Simulation summary

DFT-HSE06 predicts that the H-Al pair (H_i–Al_Ge) in diamond-cubic germanium (in its lowest form at each charge) has a ΔE^f (q = 0, hydrostatic, ΔV/V_0 = -1.5%) of 83 meV, a ΔE^f (q = 0, hydrostatic, ΔV/V_0 = +1.5%) of -83 meV, a formation energy shift for q = 0 under +2% in-plane biaxial strain on (001), energetically preferred orientation of -152 meV, a strain-induced shift in formation energy for the lowest-energy defect orientation, uniaxial stress along [110], -1% strain, q = 0 of 29 meV and a strain-induced shift in formation energy for the lowest-energy defect orientation, uniaxial stress along [110], +1% strain, q = 0 of -46 meV. PBEsol + non-self-consistent spin-orbit coupling on rescaled r²SCAN geometries predicts that a free-standing 1.12 nm thick (110) film of W (Im-3m) (5 atomic layers, with 7 N atoms/nm² adsorbed in an ordered layer on the top face, 300 K, current along [1-1-1]) (remark: not checked against measurements) has a ballistic conductance per unit width G/W of 11.5 G₀/nm, a ballistic conductance per unit cross-sectional area of 0.800 ×10¹⁵ S/m², a ballistic conductance per unit area relative to bulk of 0.920, a conductivity relative to bulk at the same constant relaxation time of 0.614 and a ballistic conductance ratio G/G_clean (same crystallographic direction) of 0.713. ωB97M-V//ωB97X-D3(BJ) gives the reaction of SiH2Cl2 with PH3 to form PH2SiH2Cl and HCl in the gas phase a Δ_rH(298 K) of 75.4 kJ mol⁻¹, a Δ_rG(100 °C, 1 bar) of 75.0 kJ mol⁻¹, a Δ_rG(200 °C, 1 bar) of 74.6 kJ mol⁻¹, a Δ_rG(300 °C, 1 bar) of 74.0 kJ mol⁻¹ and a Δ_rG(400 °C, 1 bar) of 73.3 kJ mol⁻¹. DFT-r2SCAN gives beryllium replacing gallium at the arsenic core of the Lomer edge dislocation in GaAs (gallium arsenide) (F-43m) (Burgers vector 1/2⟨110⟩, line along ⟨110⟩, glide plane (001), core structure: 5/7 ring, one defect per 16.0 Å of line) (remark: this method missed its lab check in Si; includes the potential of a charged line, which depends on the cell; the crystal between the cell's cores is strongly sheared) a defect–dislocation interaction energy, attraction counted as positive, Fermi energy 0.24 eV above the valence band edge of 0.54 eV and a defect–dislocation interaction energy, attraction counted as positive, Fermi energy 0.37 eV above the valence band edge of 0.54 eV. r²SCAN+rVV10 predicts that a bilayer of α-In2Se3-type Ga2Te3 (fourfold side up) on α-In2Se3-type Ga2Te3 (fourfold side down) with its upper layer shifted 5/12 of the cell's long diagonal from AbBcA AbCcA stacking (sites lettered from the bottom, anions in capitals, AbBcA BcAaB is at 1/3) (remark: not checked against measurements; a layer's own planes slip at some shifts, so it may keep its form only by symmetry) has a total energy minus that of the AbBcA BcAaB stacking of 1.91 meV per unit cell and a vertical distance between the nearest atomic planes of adjacent layers of 3.315 angstrom. r²SCAN+rVV10 gives the reaction Ta(NMe2)5 → Ta(NMe2)4* + NMe2* (dissociative adsorption) on bare TiN(100) surface (1.16 nm² cell) (remark: this method missed its lab check on barriers; crowded by its periodic images; its electronic state is in doubt; the path was followed in a higher electronic state) a ΔE‡ (from the adsorbed state) of 0.38 eV, a transition state energy with respect to the isolated reactants of -1.61 eV, a reverse activation energy of 0.26 eV and an E_a,overall (largest energy increase from any state to a later one) of 0.38 eV. DD-PBE0 on HSE06 geometries predicts that an Ag-on-Hf substitution in HfZrO4 (HZO) (Pc) (polar orthorhombic phase, Hf and Zr in alternate (001) planes, charge -2, spin 1/2, about C1 symmetry, nucleus: Ag with 5 O at 2.10 to 2.43 Å, part of the defect and with the most spin) has an integrated spin magnetization in the atom's Voronoi volume of 0.518 electrons. r²SCAN+rVV10 on r²SCAN geometries gives an added Rh atom in a-Zr2Al2O7 (Fermi level at mid-gap) (remark: not checked against measurements; a learned potential made the glass) a stable charge state q of 1 e. DFT-HSE06 predicts that interstitial O near the interface of amorphous HfO2 on amorphous In2O3 (3.4 Å into the amorphous HfO2 from interface 2, bonded to 3 Hf + 1 O at charge 0, bonded to 3 Hf at charge -2) (remark: one site in one model; one charge is only metastable; its depth differs with its charge; this method missed its lab check; includes rebonding) has a mass-weighted atomic displacement on charge capture or emission, ΔQ (0/-2) of 13.1 amu^½ Å. DFT-r2SCAN predicts that cubic BN (F-43m) with O at 6.25% of the N positions and a dopant density of 5.3 × 10²¹ /cm³ (periodic array of neutral dopants, at the undoped r2SCAN lattice, site symmetry -43m) (remark: not checked against measurements) has a mean NN distance d_NN of O of 1.670 angstrom, a shift of O away from its nominal lattice site of 0.00 angstrom and an average bond length of the replaced host atom before doping of 1.563 angstrom. transition-state theory on r²SCAN+rVV10 with PBEsol's prefactor predicts that a single Zr adatom at an A step (with a square microfacet) of Rh(111) (remark: this method missed its lab check on barriers; the slab's magnetism may be an artefact) has a terrace hopping rate per path at 25 °C of 4.1e+07 s⁻¹, a terrace hopping rate per path at 100 °C of 3.7e+08 s⁻¹, a terrace hopping rate per path at 250 °C of 4.5e+09 s⁻¹ and a terrace hopping rate per path at 400 °C of 1.8e+10 s⁻¹. harmonic transition-state theory on optB88-vdW//rev-vdW-DF2 predicts that Mo(CH2CHCH2)(CO)2(ads) → Mo(CH2CHCH2)(CO)(ads) + CO(ads) on Mo(111) (remark: the same calculation in rev-vdW-DF2 missed its lab check on barriers) has a decadic logarithm of the forward rate coefficient in s⁻¹ at 200 °C of 12.1, a decadic logarithm of the forward rate coefficient in s⁻¹ at 300 °C of 12.3 and a decadic logarithm of the forward rate coefficient in s⁻¹ at 400 °C of 12.4. rev-vdW-DF2 gives Ir(CH2CHCH) adsorbed on Si-terminated IrSi(011) (axes b < a < c) precovered with 15.3 Si per nm² (1.57 nm² cell) (remark: this method missed its lab check on clean surfaces; the surface itself rearranges; the layer is metastable; it binds differently on the clean surface) an adsorption energy difference from the bare surface (positive if weaker) of -1.75 eV. rev-vdW-DF2 predicts that the reaction Al(CH3CH(CH2)CH3)3Cl* + RuCl(CO)3* → Al(CH3CH(CH2)CH3)2Cl* + Ru(CH3CH(CH2)CH3)Cl(CO)3* on Al/Ru-terminated RuAl(110) (remark: this method missed its lab check; a much lower path may exist) has an activation energy relative to the separately adsorbed reactants of 1.93 eV. rev-vdW-DF2 gives an ordered monolayer of the phosphonic acid C12H27O3P (R-PO(OH)2 → RPO3H* + ½ H2, R = dodecyl) on bare WC(0001), ending in W (3.9 molecules per nm², 2 per cell) (remark: not checked against measurements) a reaction energy per molecule relative to the uncoated surface and gas-phase molecules (negative = favorable) of -3.65 eV, an areal reaction energy ΔE/A (uncoated surface and gas as reference, ΔE < 0 favorable) of -14.2 eV/nm² and a φ (uncoated substrate) of 5.16 eV. optB88-vdW//rev-vdW-DF2 predicts that Ni(acac)2 adsorbed on Al/Ni-terminated NiAl(110) precovered with 4.9 C2H5 per nm² (1.64 nm² cell, acac: acetylacetonate) (remark: the same calculation in rev-vdW-DF2 missed its lab check on clean surfaces) has a binding energy to the surface (negative if bound) of -1.05 eV. LAK on r²SCAN geometries gives an In atom (bonded to 4 O and 1 H; to 5 O without the defect; 2.00 Å from the defect) at an O vacancy holding one H (charge -1; as H on metal; the missing O was bonded to 1 In, 1 Ga and 1 Zn; nearest metals Ga at 1.6 Å, Zn at 1.7 Å, In at 2.5 Å, Zn at 3.2 Å and Ga at 3.2 Å) in amorphous mixed oxide of indium, gallium and zinc in the atomic proportions 1:2:1 (remark: such values missed their lab check, which had only other elements; a learned potential made the glass; metals trap two of the electrons, and in HSE06 such forms are almost never as stable as charge +1; the sign means little, as η is near 1) a ¹¹⁵In quadrupole coupling C_Q (eQV_zz/h) of -187 MHz. DFT-r2SCAN gives an O atom (bonded to 2 In and 1 Ga; 2.94 Å from the defect) at an O vacancy (charge 0; the missing O was bonded to 1 In and 2 Ga; nearest metals In at 1.6 Å, Ga at 1.7 Å, Ga at 2.4 Å, Ga at 3.2 Å and Ga at 3.7 Å) in a-InGaO (In:Ga = 1:2) (remark: not checked against measurements; a learned potential made the glass; with the core hole its sign may differ) an initial-state ΔBE(O 1s) vs. the O mean in the defect-free film of 0.07 eV and an initial-state oxygen 1s core-electron binding energy minus that of the same atom without the defect of -0.24 eV. r²SCAN on r²SCAN+rVV10 geometries gives a Si atom (in a molecule with no bond to the surface; bonded to 3 Cl and Si; one of 2 alike) of intact adsorbed Si2Cl6 on adsorbate-free Ir (111) facet (coverage 0.98 per nm²) (remark: at best metastable, as a reacted form is lower) a ground-state Bader charge of Si of 2.18 e. DFT-HSE06 gives wz-GaN with a cation-site Cr concentration of 4.17% (stress-free, one quasi-random Ga46Cr2N48 cell) (remark: not checked against measurements) a basal-plane static dielectric constant at fixed strain of 9.72 and a c-axis static dielectric constant, strain-clamped of 10.48. DFT-HSE06 gives the H interstitial in ZnTe (zinc telluride) (F-43m) (net spin 1 μB at charge 0 and 0 μB at charge -1) (remark: one charge is never the lowest (negative U); one vibration describes it poorly; from an extrapolated curve; such barriers missed their lab check, and real ones can be far lower) a non-radiative electron-capture barrier by Marcus theory, starting from charge state 0 of 0.01 eV, a classical hole capture barrier at charge -1 from the configuration coordinate diagram of 0.09 eV and a non-radiative hole-capture barrier by Marcus theory, starting from charge state -1 of 0.09 eV. HSE06 ΔSCF on r²SCAN+rVV10 geometries gives a surface Ge atom (bonded to 3 Si, and to N of the adsorbate; 2.1 Å below the adsorbate-free surface's top heavy atom) beside intact adsorbed pyridine on (100)-oriented Si0.5Ge0.5 in the 2×1 dimer reconstruction with one chemisorbed Cl at every dimer atom (coverage 0.82 per nm²) (remark: one random arrangement of the alloy; a 3p hole stands in for the 3d one; a bond of the surface opens) an E_B(Ge 3d5/2) (adsorbate-free surface E_vac = 0, calibrated to one experimental line) of 35.91 eV and a ΔBE(Ge 3d5/2) vs. the substrate peak of 0.79 eV. DFT-r2SCAN gives a Pt-on-La substitution in hexagonal lanthanum oxide a Bader charge of the Pt atom in charge state -3 of -0.15 e. r²SCAN+rVV10 predicts that wz-ZnO with a cation-site Cd concentration of 8.33% ((0001) film at +2% biaxial strain, one quasi-random Zn44Cd4O48 cell, uniform polarization reversal through the layered hexagonal structure) has a transition-state volume per cation of 22.54 Å³, a c/a (TS) of 1.420 and a calculated E_g (at the transition state) of 1.3 eV. DFT-HSE06 gives a Ca-on-Al substitution in α-alumina (charge +1, spin 1, about C1 symmetry, nucleus: Al with 6 O at 1.80 to 2.12 Å, 2.12 Å from the atom with the most spin) (remark: the isotropic part lacks core polarization) a smallest-magnitude principal value of the ²⁷Al hyperfine tensor of -12.0 MHz, a principal ²⁷Al hyperfine coupling of second-largest magnitude of -12.8 MHz and a largest-magnitude principal component of A(²⁷Al) of -13.1 MHz. PBEsol on HSE06 geometries gives the vacancy-In pair (V_Ga–In_Ga) in hexagonal gallium nitride (charge 0, spin 3/2, about Cs symmetry, nucleus: Ga with 4 N at 1.92 to 1.95 Å, 3.88 Å from the atom with the most spin, mean of 2 alike) a C_Q(⁶⁹Ga) of 9.60 MHz and an integrated spin magnetization in the atom's Voronoi volume of -0.001 electrons. RPBE//r²SCAN+rVV10 predicts that the reaction BCl3 → BCl2* + Cl* (dissociative adsorption) on bare monoclinic HfO2(-111) (1.31 nm² cell) (remark: r2SCAN+rVV10 missed its lab check on barriers) has an intrinsic activation energy (adsorbed state to transition state) of 0.10 eV, an E_TS relative to the separated reactants of -1.26 eV and a reverse activation energy of 0.19 eV. r²SCAN+rVV10 predicts that a C atom (in a molecule with no bond to the surface; bonded to 3 H and N; one of 8 alike) of intact adsorbed Zr(NMe2)4 on α-cristobalite SiO2(101) with 2.4 OSiMe3 and 2.4 OH per nm² (coverage 0.61 per nm²) (remark: one of several forms of this termination) has a length of the shortest carbon–hydrogen bond of 1.09 angstrom, a longest C–H bond of 1.10 angstrom, a d(C–N) of 1.44 angstrom and a height h above the top non-H atom of the adsorbate-free slab of 4.1 angstrom. LAK with a full core hole on r²SCAN geometries gives a random O atom in low-density a-InGaZnO4 (ρ = 5.24 g/cm³) (defect-free) (remark: such values missed their lab check; a learned potential made the glass) a centroid of the O K-edge X-ray absorption spectrum between 528 and 548 eV, broadened by 1 eV, aligned to the experimental peak of ZnO and averaged over 64 sites of 538.47 eV, a centroid energy E_c of the O K-edge X-ray absorption spectrum (integration window 528–548 eV, 1 eV broadening, measured ZnO peak as energy calibrant, smallest value for 64 sites) of 537.98 eV, a centre of gravity of the oxygen K-edge X-ray absorption from 528 to 548 eV, with 1 eV broadening and the energy scale set by the measured ZnO peak, largest of 64 site values of 539.20 eV, a 1σ scatter in the centre of gravity of the oxygen K-edge absorption among 64 sites of 0.22 eV, a mean O K-edge absorption centroid energy of the 6 O atoms bonded to 2 Ga and 1 Zn (window 528–548 eV, broadening 1 eV, energy scale calibrated to the measured peak of ZnO) of 538.60 eV and a centre of gravity of the oxygen K-edge absorption spectrum over 528–548 eV, with 1 eV broadening and calibration to the measured peak of ZnO, averaged across the 3 sites with 3 Ga as bonded neighbours of 539.01 eV. DFT-HSE06 gives interstitial hydrogen close to the interface between pseudomorphic Al0.25Ga0.75As and GaAs(001) (5.7 Å into the GaAs from interface 1, bonded to 1 As + 1 Ga at charge +1, bonded to 1 Ga at charge -1) (remark: one site in one model) a total spin magnetic moment (q = +1) of 0.00 Bohr magnetons, a H–As bond length, the shortest bond of the H atom, in charge state +1 of 1.527 angstrom and an IAO partial charge on H (charge state +1) of -0.05 e. DFT-r2SCAN gives the Cl interstitial in HfC (hafnium carbide) (Fm-3m) (most stable site, Cl takes a site of C and pushes that atom out, Cl next to 6 Hf and 2 C, host C displaced off the lattice sites) a nearest Cl–Hf separation of 2.51 angstrom, a nearest Cl–C separation of 2.79 angstrom and a d(Cl–V_C) with the vacancy at the nearest ideal C site of 0.02 angstrom. ωB97X-D3(BJ) gives the gas-phase oxidative addition Ru(PF3)4 + HCl → RuHCl(PF3)4 a q(Ru) (Hirshfeld, product) of 0.01 e.